{"formula": "GaB3N2P2", "case": "sheet, uniaxially strained in-plane by +2%, normal to a shortest lattice vector", "xc": "r²SCAN", "remark": "doubtful", "electron affinity [eV]": 3.42}
{"formula": "hexagonal CoMoAs2", "sg": "P63/mmc", "xc": "PBEsol+DMFT", "calculated band gap [eV]": 0.00}
{"formula": "Ba2LaSbO6", "sg": "R-3", "xc": "GW (G₀W₀@PBEsol)", "calculated smallest direct gap [eV]": 5.954}
{"formula": "monoclinic GaAlBAs3", "sg": "Cm", "xc": "RPA@r2SCAN", "formation energy [eV per atom]": -0.30}
{"formula": "cubic IrSbTe", "sg": "P213", "xc": "r2SCANh", "calculated band gap [eV]": 1.43}
{"formula": "rhombohedral GaSiSbN4", "sg": "R3", "xc": "PET-MAD-S 1.6 (machine-learned potential)", "lowest optical phonon at the zone centre (negative if imaginary) [cm⁻¹]": -69.77}
{"formula": "rhombohedral RbIn2TiCl6", "sg": "R3", "xc": "WC", "density of states within about 0.2 eV of the Fermi level [states/eV per atom]": 0.675, "spin polarisation near the Fermi level [%]": 100, "largest spin moment on one atom [μB]": 0.775}
{"formula": "monoclinic MnAu8Cu2", "sg": "C2/m", "xc": "HSEsol", "net magnetic moment [μB per atom]": 0.40}
{"formula": "CaZrO3", "sg": "R-3c", "xc": "rigid-ion Morse (force field)", "remark": "without LO-TO splitting", "highest zone-center phonon frequency [cm⁻¹]": 928}
{"formula": "triclinic PdPt3Si4", "sg": "P-1", "xc": "PET-OMat-S (machine-learned potential)", "shear modulus (Hill average) [GPa]": 63.62, "Young's modulus (Hill average) [GPa]": 169.4, "highest zone-centre vibration of the computed cell [cm⁻¹]": 401.1, "energy relative to the Pm order [meV/atom]": -1.178, "Poisson's ratio (Hill average)": 0.332, "longitudinal speed of sound in a polycrystal [km/s]": 4.804}
{"formula": "rhombohedral Co5In2Ni", "sg": "R3m", "case": "ε_biax = +1% in the (10-10) plane", "xc": "PBEsol", "volume [Å³ per atom]": 13.2}
{"formula": "tetragonal CoGaAl", "sg": "P42/mmc", "case": "uniaxial strain ∥ [001]: +1%", "xc": "HSE06", "density of states within about 0.2 eV of the Fermi level [states/eV per atom]": 0.319}